compound & system & theory & remark & result \\
\hline
threefold-coordinated Ga atom with one dangling bond and three N neighbours, near the interface between SiO2 and the polar faces of GaN & 0.6 Å inside GaN from interface 1, SiO2/GaN on the (0001) Ga face & HISS & one site in one model; one charge is only metastable; the same calculation in HSE06 failed its lab check on Si and SiC & 0/-1 CTL relative to the GaN VBM 4.19 eV \\
N dangling bond (backed by three Ga) with added F near the interface of Al2O3 on GaN(0001) & 1.3 Å inside GaN from interface 2, Al2O3/GaN on the (000-1) N face & TASK & one site in one model; a lower structure may be missing; the passivant doesn't stay bonded at the defect; the defect moves or rebonds away from this site; the same calculation in HSE06 missed its lab check & 0/-1 CTL relative to the GaN VBM 0.69 eV; -1/-2 CTL relative to the GaN VBM 1.43 eV \\
threefold-coordinated Si atom with one dangling bond and three N neighbours, near the interface between Si3N4 and the polar faces of GaN & 5.1 Å inside the a-Si3N4 layer, measured from interface 2 with the N-face (000-1) of GaN & HISS & one site in one model; the same calculation in HSE06 missed its lab check & +1/0 CTL relative to the GaN VBM 1.92 eV \\
N vacancy near the interface of pseudomorphic Al0.5Ga0.5N on GaN(0001) & d = 1.0 Å into Al0.5Ga0.5N from interface 1, (0001) Ga-face of GaN abutting Al0.5Ga0.5N, NN: 1 Al + 3 Ga & TASK & one site in one model; a metastable level in HSE06; the same calculation in HSE06 missed its lab check & +3/+2 CTL relative to the GaN VBM 0.04 eV \\